compound	space group	theory	intrinsic resistivity at 300 K [μΩ cm]	experimental value
AlIr7	Fm-3m	r²SCAN	8.8	-
Ti6GeSi2	P-62m	r²SCAN	40.7	-
WMoRu2	Pmmm	PBEsol	13.6	-
Al4Cu2RuIr	Cmm2	PBEsol	19.9	-
Mo5W3	C2	PBEsol	5.6	-
In2TaTi3C2	P3m1	PBEsol	23.4	-
PdMg5	P4/mmm	PBEsol	5.7	-
MoW2Si	P42/mmc	PBEsol	13.6	-
Co4TiSc	F-43m	PBEsol	42.6	-
Ti6Si2C	P-62m	r²SCAN	19.6	-
WMoRhRu	Pmmm	r²SCAN	10.0	-
MgZn5	P-6m2	r²SCAN	8.5	MgZn5 (phase not stated): resistivity = 23.697 μΩ cm (polycrystal, 313 K, electrical conductivity, deformed sample)